First-principles data

[rev-vdW-DF2] cyclo[C(CHCH3)CHCHCHCH] adsorbed on Rh(100) (remark: this method missed its lab check on binding energies): harmonic free energy of adsorption at 10 Pa (200 °C) = -2.59 eV, harmonic free energy of adsorption at 10 Pa (300 °C) = -2.29 eV, harmonic free energy of adsorption at 10 Pa (400 °C) = -2.00 eV